Computed values

(101)-oriented alpha-cristobalite SiO2 with 4.9 Q3 Si-OH surface sites per nm², band of the antisymmetric C-H stretch of CH2 bonded to two C (mixed with the antisymmetric C-H stretch of CH3 bonded to C; antisymmetric C-H stretch of CH2 bonded to C and Si; one mode per cell) at the reacting site after the step O-H* + Si(nPr)(OMe)3 → O-Si(nPr)(OMe)2* + MeOH, slab model with a cell area of 1.6 nm²
functional: rev-vdW-DF2
remark: the product may have lower forms
d_avg of the bonds involved in the stretching mode: 1.104 Å